beta-Ga2O3 (C2/m), Li on Ga's site next to Li on Ga's site, charge 0, on the Ga site with 4 O at 1.84 to 1.87 Å, atom: O with 1 Li at 1.85 Å and 2 Ga at 1.87 Å, 1.8 Å from the defect by HSE06 ΔSCF on r²SCAN geometries (remark: such values missed their lab check) → oxygen 1s core-electron binding energy minus its value at the same site in the defect-free lattice -1.29 eV, O 1s binding energy minus its site-averaged value in the defect-free lattice -1.52 eV
a Si vacancy near the interface of SiO2 on the polar faces of 4H-SiC (model 3), 5.8 Å into the 4H-SiC from interface 1, the Si face, (0001), of 4H-SiC against SiO2, at a site bonded to 4 C by HSE06 (remark: one site in one model) → total spin moment in charge state -2 2 Bohr magnetons, shortest C–C internuclear distance across the vacancy with defect charge q = -2 3.16 Å, largest atomic Hirshfeld spin population, on C, charge state -2 0.54 Bohr magnetons
hydroxylated hexagonal La2O3(0001), with 10.0 OH per nm², C atom (in C4H13N2OTi; bonded to 3 H and N; one of 4 alike) of the adsorbed product of the step O-Ti(NMe2)3* + H2O → O-Ti(NMe2)2(OH)* + HNMe2 (earlier: Ti(NMe2)4 binds at O-H and loses NMe2 as HNMe2), coverage 0.83 per nm² by PBEsol ΔSCF on r²SCAN+rVV10 geometries (remark: its lab check passed, but had no case like this; one of several forms of this termination; the surface is metastable, as it has a lower form; the product may have lower forms; a little less sure, as it converged slowly) → E_B(C 1s) (adsorbate-free surface E_vac = 0, calibrated to one experimental line) 289.38 eV
wurtzite AlN (P63mc, hexagonal), Ni substitutional on Al, charge +1, spin 1, about C3v symmetry, nucleus: N with 1 Ni at 1.89 Å and 3 Al at 1.90 to 1.94 Å, 1.89 Å from the atom with the most spin, mean of 3 alike by HSE06 (remark: may be spin-contaminated) → ¹⁴N principal hyperfine coupling constant (smallest in magnitude) 4.02 MHz, intermediate-magnitude principal value of the ¹⁴N hyperfine tensor 9.34 MHz, A(¹⁴N) principal value (largest in magnitude) 19.8 MHz, core-polarization contribution to the ¹⁴N isotropic hyperfine coupling constant -4.73 MHz
a shorted capacitor of polar (Pca21) Hf0.5Zr0.5O2 (111) between Pt(111) electrodes, 6 cation planes thick, ordered alloy, fcc Pt strained to fit the film, abrupt single-domain model, polarization counted from cubic fluorite, with 1 O removed for each outermost cation at its top interface, polarized toward the top interface by PBEsol on r²SCAN+rVV10 geometries (remark: not checked against measurements; an electrode reconstructed; the film became polar in the plane at an interface; an electrode reconstructed in the reference capacitor; includes any change in the interface's reconstruction) → energy of the oxygen-poor interface relative to the stoichiometric one (uncorrected, chemical potential set by O2 at 0 K) 3.31 eV per O removed
normal As-As bond close to the interface between Al2O3 and the As-terminated In0.5Ga0.5As(001) surface, 1.2 Å into the In0.5Ga0.5As from interface 1, the upper As-terminated (001) face of In0.5Ga0.5As against Al2O3, total charge 0, reaction: among the atoms of As-As + HCl, a step that breaks As-As and As-H and forms As-As and As-H by HISS (remark: one path at one site in one model; a more direct path may be much lower; not checked against measurements) → forward energy barrier 1.88 eV, energy of the transition state relative to the final state 2.71 eV
low-cristobalite SiO2(101) (single-silanol coverage: 4.9 nm⁻²), band of the O-C stretch of CH3 bonded to O (mixed with the Hf-O stretch of O bonded to C and Hf; the highest in wavenumber of 3 such; one mode per cell) at the reacting site before the step O-Hf(OMe)3* + H2O → O-Hf(OH)(OMe)2* + MeOH (earlier: Hf(OMe)4 monomer binds at O-H and loses OMe as MeOH), lateral cell size 1.6 nm² by rev-vdW-DF2 (remark: such values missed their lab check in r2SCAN+rVV10) → harmonic frequency 1174 cm⁻¹
amorphous oxide with a metal composition of In:Ga:Zn = 2:3:1, O atom (bonded to 2 Ga and 1 Zn; 2.74 Å from the defect) at an O vacancy with one H 3.0 Å away (charge -1; as H on metal; the missing O was bonded to 2 Ga and 1 Zn; the metals nearest to the vacant site are Zn at 1.8 Å, In at 2.0 Å, In at 2.5 Å, Ga at 3.3 Å and Ga at 3.5 Å) by r2SCAN (remark: such values missed their lab check; a learned potential made the glass; metals trap two of the electrons, and in HSE06 such forms are almost never as stable as charge +1; includes a lasting rearrangement of the glass) → nuclear quadrupole coupling constant C_Q of ¹⁷O 4.71 MHz, quadrupolar asymmetry parameter η_Q 0.70
aqueous [VO(C3H3O4)(C3H4O4)(OH)]⁺, octahedral, singlet, ligand bound by 4 carboxyl O, protonated at carboxyl O ×3; ligand, in any protonation state: malonate by B3LYP-D4/C-PCM with 12 explicit outer waters (remark: a species often fell apart among outer waters) → V–O(ligand carboxyl) bond distance (mean) 2.058 Å, average V–O(oxo) bond length 1.575 Å, average V–OH bond length 1.727 Å, number of H-bonds donated to outer-shell waters 4, number of hydrogen bonds donated to the solute by outer-shell water molecules 4
Sr-doped m-Hf0.5Zr0.5O2 (P21/c), 3.12 cat% Sr, with 1.56% compensating O vacancies, in-plane lattice fixed to the polar phase's (111) plane at +3% biaxial strain, most stable orientation of this phase, one Zr16Hf15SrO63 special quasirandom structure by r²SCAN+rVV10 → mean bond length around Sr 2.418 Å
Ga-substituted wurtzite ZnO (cation-site fraction 4.17%) with compensating cation vacancies (cation-site fraction 2.08%), cell relaxed to zero stress, single Zn45Ga2O48 SQS, lowest-energy polarization inversion path found with no imposed uniformity, 48 f.u. by r²SCAN+rVV10 (remark: not checked against measurements) → polarization reversal barrier 53.7 meV per formula unit
the gas-phase protolysis WH2Cp2 + CH3SH → WH2(CH3S)Cp + CpH by PBE0-D3(BJ)//ωB97X-D3(BJ) (remark: the same calculation in ωB97M-V missed its lab check on activation energies; the saddle lies below the separated products; part of the path wasn't followed, so the barrier may be higher) → ΔH‡(298 K) relative to separated reactants on the singlet surface 114.8 kJ/mol
O_i at the Σ3(111)[1-10] STGB in bcc W, GB area per O atom 0.17 nm², pulled perpendicular to the GB at 0 K with Poisson contraction suppressed, GBs spaced 14 Å apart in a 30-site bicrystal of minimum transverse size 4.5 Å, strain referred to the length L_0 of the pure bicrystal by r2SCAN (remark: not fully relaxed) → largest void radius at 12% strain (measured to the nearest nucleus) 2.6 Å, largest shear offset between neighbouring atoms at 12% strain 1.5 Å
Si(001)-(2×1) slab with the remaining surface sites passivated by hydrogen, band of the symmetric Si-H stretch of SiH2 bonded to Cl and Ge (one mode per cell) at the reacting site after the step SiH2Cl2(g) → SiH2Cl* + Cl* (at the two atoms of one dimer (bare Si and bare Ge)), lateral cell size 2.4 nm² by PBEsol (remark: not checked against measurements; the product may have lower forms) → infrared intensity per cell for polarization perpendicular to the surface 0.4 km/mol
polar orthorhombic HfO2 (Pca21, orthorhombic), Sc substitutional on Hf complexed with a Ta substitutional on Hf, charge +1, spin 1/2, about C1 symmetry, nucleus: O with 3 Hf at 2.04 to 2.15 Å, 2.75 Å from the atom with the most spin by r²SCAN on HSE06 geometries (remark: the electron may be partly the host's own) → ¹⁷O quadrupole coupling constant 2.19 MHz, integrated spin magnetization in the atom's Voronoi volume 0.028 electrons
C (Fd-3m), Li on C's site, net spin 2 μB at charge +1 and 3 μB at charge 0 by DD-r²SCAN (remark: the spin is unsure; such values missed their lab check) → vertical PL energy, conduction band electron captured by the defect at q = +1 4.14 eV, E_opt (vertical), electron photoionization to the conduction band from charge 0 4.63 eV, vertical optical emission energy, defect to valence band, charge 0 before capture 0.95 eV, Franck-Condon photoionization energy for hole release from charge +1 1.45 eV